{"compound": "monoclinic Ge3N8Si3", "space_group": "Pm, #6", "system": "neutral Ge vacancy (VGe) (site 1 of 3), 28-atom supercell, referenced to the pure elements", "method": "DFT (PBE)", "remark": "doubtful: it includes the strain energy of another functional's geometry", "defect formation energy [eV]": 8.29}
{"compound": "trigonal Al2CdO6Sn", "space_group": "P-3m1, #164", "system": "neutral O vacancy (VO) (next to 1 Al), 30-atom supercell, referenced to the pure elements", "method": "rev-vdW-DF2", "defect formation energy [eV]": 2.19}
{"compound": "tetragonal Al2GaN4Y", "space_group": "P-42m, #111", "system": "neutral Y vacancy (VY), 32-atom supercell, referenced to the pure elements", "method": "MS2", "remark": "doubtful: it includes the strain energy of another functional's geometry", "defect formation energy [eV]": 7.22}
{"compound": "rhombohedral BiGeSbTe4", "space_group": "R3m, #160", "system": "neutral antisite Te on the Bi sublattice (TeBi), 28-atom supercell, referenced to the pure elements", "method": "PET-MAD-S 1.6 (machine-learned potential)", "remark": "doubtful: it includes the strain energy of another functional's geometry", "defect formation energy [eV]": 1.22}
{"compound": "orthorhombic CNZr2", "space_group": "Pmmm, #47", "system": "neutral C vacancy (VC), in-plane biaxial strain of +3%, (100) orientation (pseudocubic {110}), 32-atom simulation cell, elemental phases as reference", "method": "r2SCAN+SOC", "remark": "doubtful: it includes the strain energy of another functional's geometry", "defect formation energy [eV]": 1.54}
{"compound": "orthorhombic InN3ScY", "space_group": "Pmmm, #47", "system": "neutral interstitial Y (Y_i), 24-atom supercell, referenced to the pure elements", "method": "DFT (PBE)", "remark": "doubtful", "defect formation energy [eV]": 6.10}
{"compound": "tetragonal Al5CuNbTi", "space_group": "P4/mmm, #123", "system": "neutral Cu vacancy (VCu), 32-atom supercell, referenced to the pure elements", "method": "MACE-MPA-0 (machine-learned potential)", "defect formation energy [eV]": 1.35}
{"compound": "tetragonal GeHf2SiV2", "space_group": "P4mm, #99", "system": "neutral interstitial vanadium, 24-atom supercell, referenced to the pure elements", "method": "revPBE", "remark": "doubtful: it includes the strain energy of another functional's geometry", "defect formation energy [eV]": 5.30}
{"compound": "monoclinic zirconium dioxide", "space_group": "P21/c, #14", "system": "neutral O vacancy (VO) (4-fold site), 24-atom cell, O-rich growth conditions", "method": "SevenNet-l3i5 (machine-learned potential)", "defect formation energy [eV]": 6.43}
{"compound": "In3GaP4", "space_group": "P-43m", "system": "neutral H interstitial, 32-atom cell, from the pure elements", "method": "r2SCAN meta-GGA", "defect formation energy [eV]": 1.80}
{"compound": "Al2PAs", "space_group": "R3m", "system": "neutral Al-on-P antisite, under +4.5% of biaxial strain in the (0001) plane ({111} on the underlying cubic axes), 28-atom cell, from the pure elements", "method": "DFT (PBEsol)", "defect formation energy [eV]": 3.35}
{"compound": "zinc-blende gallium bismuthide", "system": "neutral antisite Bi on the Ga sublattice (BiGa), 32-atom cell, Ga-rich growth conditions", "method": "DFT (PBE)", "defect formation energy [eV]": 0.89}
{"compound": "trigonal Nb2Se5Te3W2", "space_group": "P3m1, #156", "system": "neutral antisite Nb on the W sublattice (NbW) (site 2 of 2), 36-atom supercell, referenced to the pure elements", "method": "PET-MAD-S 1.6 (machine-learned potential)", "remark": "doubtful: it includes the strain energy of another functional's geometry", "defect formation energy [eV]": -1.46}
{"compound": "trigonal Ga2SeTe", "space_group": "P3m1, #156", "system": "neutral Te vacancy (VTe) (site 2 of 2), 32-atom supercell, referenced to the pure elements", "method": "MACE-MPA-0+D3(BJ) (machine-learned potential)", "defect formation energy [eV]": 2.19}
{"compound": "trigonal Pb3S2Se", "space_group": "P-3m1, #164", "system": "neutral interstitial O (O_i), 36-atom supercell, referenced to the pure elements", "method": "DFT (PBE)", "remark": "doubtful: it includes the strain energy of another functional's geometry", "defect formation energy [eV]": -0.03}
{"compound": "trigonal Cd4Mg2S5Te", "space_group": "P3m1, #156", "system": "neutral antisite Cd on the Te sublattice (CdTe), 48-atom supercell, referenced to the pure elements", "method": "r2SCAN meta-GGA", "remark": "doubtful: it includes the strain energy of another functional's geometry", "defect formation energy [eV]": 3.49}
{"compound": "monoclinic Al4GeO8", "space_group": "C2/m, #12", "system": "neutral Al vacancy (VAl) (4-fold site), 26-atom supercell, referenced to the pure elements", "method": "DFT (PBEsol)", "defect formation energy [eV]": 12.28}
{"compound": "trigonal GaIn3N4", "space_group": "P3m1, #156", "system": "neutral In vacancy (VIn) (site 2 of 3), 32-atom supercell, referenced to the pure elements", "method": "SevenNet-l3i5 (machine-learned potential)", "defect formation energy [eV]": 6.40}
{"compound": "trigonal CdHgSe2", "space_group": "P3m1, #156", "system": "neutral Se vacancy (VSe) (next to 1 Cd and 3 Hg), 36-atom supercell, referenced to the pure elements", "method": "PET-OMat-S (machine-learned potential)", "defect formation energy [eV]": 1.37}
{"compound": "tetragonal CN3Ti4", "space_group": "P4/mmm, #123", "system": "neutral Ti vacancy (VTi) (next to 4 C and 2 N), 32-atom supercell, referenced to the pure elements", "method": "DFT (PBEsol)", "defect formation energy [eV]": 6.16}
{"compound": "monoclinic C8HfSi7", "space_group": "Pm, #6", "system": "neutral C vacancy (VC) (site 7 of 8), 32-atom supercell, referenced to the pure elements", "method": "rVV10", "remark": "doubtful: it includes the strain energy of another functional's geometry", "defect formation energy [eV]": 1.71}
{"compound": "trigonal CdMgO4Zn2", "space_group": "P3m1, #156", "system": "neutral interstitial H (H_i), 48-atom supercell, referenced to the pure elements", "method": "DFT (PBE)", "defect formation energy [eV]": 0.58}
{"compound": "orthorhombic C5Hf2Ta3", "space_group": "Immm, #71", "system": "neutral Ta vacancy (VTa) (site 2 of 2), 30-atom supercell, referenced to the pure elements", "method": "PET-MAD-S 1.6 (machine-learned potential)", "defect formation energy [eV]": 5.31}
{"compound": "tetragonal BrCl4Li5", "space_group": "I4/mmm, #139", "system": "neutral antisite Br on the Cl sublattice (BrCl) (site 1 of 2), 50-atom supercell, referenced to the pure elements", "method": "r2SCAN meta-GGA", "defect formation energy [eV]": 0.51}